## La3ScSn12 (space group P4/mmm, tetragonal), neutral V_{Sn} defect (site 1 of 5), 32-atom cell
DFT-r2SCAN results
mean radial displacement of the defect's first coordination shell (positive outward): -0.031 Å
maximum atomic displacement in the host lattice: 0.171 Å